First-principles data

Calculations on CaPb3O2Po2 (space group Imma) with PBEsol yield an electron effective mass of 0.24 m_e. With vdW-DF2, we obtain for a neutral Mn vacancy in Na3Mn2SbO6 (space group C2/m) (48-atom cell) a net spin moment of the cell of 2.999 μB and a largest spin moment on one atom of 4.386 μB. With r²SCAN, we obtain for Sn substituting for Zn in AuCu3Zn4 (space group P4/mmm) (1 in 16) a lattice constant a of 4.012 Å, a lattice constant c of 6.756 Å, a mean distance from the doped site to its 13 nearest neighbours of 2.807 Å and a change in volume per atom of 2.332 %. Calculations on InB3N4(11-20) surface (space group P3m1) (t_film = 6.9 Å) with PBEsol yield an ionization potential of 4.96 eV. With HSE06, we obtain for neutral Cu(Si) in LaCu2GeSi (space group I4mm) (25-atom supercell, elemental reference states) (remark: doubtful: it includes the strain energy of another functional's geometry) a formation energy of 1.41 eV. With r2SCAN+SOC, we obtain for YbCuAs2(100) surface (space group P4/nmm) (t_film = 3.9 Å) (remark: doubtful: it includes the strain energy of another functional's geometry) a surface energy of 0.87 J/m2. With r²SCAN, we obtain for a (010) slab of strontium arsenide (Sr3As2) (space group Immm) (t_film = 11.9 Å) a mean distance to the nearest neighbour of 3.059 Å, a distance between the film's outermost nuclei of 9.438 Å and a shortest distance between two atoms of 2.966 Å. Calculations on Ga(In) in Y4Ru3In (space group P4/mmm) (1 in every 4 substituted) with rMS-RPBEl (remark: doubtful: it includes the strain energy of another functional's geometry) yield a substitution energy of -0.32 eV. Calculations on Mg3Ni2In2(11-20) surface (space group R-3m) (t_film = 11.2 Å) with r²SCAN yield a surface energy of 1.05 J/m2. With r²SCAN, we obtain for HfAu2Al (space group P63/mmc) a density of states within about 0.2 eV of the Fermi level of 0.436 states/eV per atom. With mBJ, we obtain for actinium oxychloride (AcOCl) (space group P4/nmm) a calculated widest gap near the Fermi level of 5.699 eV and a calculated gap between filled and empty levels of 5.699 eV. With PBEsol, we obtain for ZrTiSiGeTe2 (space group Pmm2) a density of 6.896 g/cm³, a mean distance to the nearest neighbour of 2.740 Å, a mean distance from Ge to its 8 nearest neighbours of 2.684 Å and a mean distance from Si to its 8 nearest neighbours of 2.684 Å. With r2SCAN+rVV10+SOC, we obtain for an isolated sheet of TiPtSe4 (space group C2/m) (number of layers: 2) an electron affinity of 4.91 eV. With r²SCAN, we obtain for SrCuGa2Al(100) surface (space group I-4m2) (t_film = 8.4 Å) a surface energy of 1.07 J/m2. Calculations on Y2Pd2In (space group P4/mbm) with r²SCAN yield a lattice constant a of 7.743 Å, a lattice constant c of 3.666 Å, a density of 7.639 g/cm³, a mean distance to the nearest neighbour of 2.861 Å and a shortest distance between two atoms of 2.787 Å. Calculations on Sc2GeN (space group P6_3/mmc) with LDA (remark: doubtful: it includes the strain energy of another functional's geometry) yield a formation energy of -1.70 eV/atom. With OFR2, we obtain for P(B) in magnesium boron nitride (Mg3BN3) (space group P4/mmm) (1 in every 8 substituted) (remark: doubtful: the moment doesn't fit the electron count, so bands are partly filled on this k-mesh) a net spin moment of the cell of 1.333 μB and a largest spin moment on one atom of 0.120 μB. Calculations on YAP (yttrium orthoaluminate) with HSE06 yield a calculated widest gap near the Fermi level of 7.435 eV and a calculated gap between filled and empty levels of 7.435 eV. Calculations on neutral Mg(Cu) (next to 2 Cu and 8 Zn) in MgCu3Zn9 (space group P-1) (26-atom supercell, elemental reference states) with r²SCAN yield a formation energy of 0.89 eV. Calculations on a sheet of SbS2 (space group C2/m) (2 layers) with optB88-vdW yield a calculated smallest direct gap of 1.311 eV. With HSE06, we obtain for the (11-20) surface of PtCuAl (space group P-3m1) (8.5 Å film) a calculated band gap of 0.00 eV. With PBEsol+SOC, we obtain for Zr2Co2Au (space group P4/mbm) a density of states within about 0.2 eV of the Fermi level of 0.950 states/eV per atom. With r2SCAN+SOC, we obtain for YSc5S6(010) surface (space group C2/m) (t_film = 11.0 Å) a work function of 2.92 eV. Calculations on neutral v(In) (site 1 of 2) in In4GaAlN6 (space group P3) (36-atom supercell, elemental reference states) with MACE-MPA-0 (machine-learned potential) yield a formation energy of 4.72 eV. Calculations on Hf2MoSi2 (space group P4/mbm) with MACE-MPA-0 (machine-learned potential) yield a volume of 16.6 Å³/atom. Calculations on CaPdBi (space group F-43m) with vdW-DF-cx yield a calculated band gap of 0.00 eV. Calculations on Zr3Co2Cu3 (space group P-62m) with HSE06 yield a calculated band gap of 0.00 eV. With GAM, we obtain for TiMo3Si2C6 (space group P3m1) a density of states within about 0.4 eV of the Fermi level of 0.455 states/eV per atom. Calculations on a vanadium-for-titanium substitution in ilmenite-type nickel titanate (1 in every 8 substituted) with r2SCAN0 (remark: not the ground state; doubtful) yield a calculated widest gap near the Fermi level of 3.634 eV, a calculated gap between filled and empty levels of 3.634 eV, a net spin moment of the cell of 15 μB and a largest spin moment on one atom of 1.759 μB. Calculations on neutral v(Ir) in CoIrSi4 (space group P4/mmm) (24-atom supercell, elemental reference states) with PET-OMat-S (machine-learned potential) yield a formation energy of 3.01 eV. Calculations on Co(Sn) in rutile tin dioxide (space group P4_2/mnm) (1 in every 8 substituted) with mBJ yield a net spin moment of the cell of 1 μB and a largest spin moment on one atom of 1.222 μB. Calculations on neutral v(Ba) in BaAgGa3 (space group I4mm) (25-atom supercell, elemental reference states) with SCAN+rVV10 (remark: doubtful: it includes the strain energy of another functional's geometry) yield a formation energy of 3.86 eV.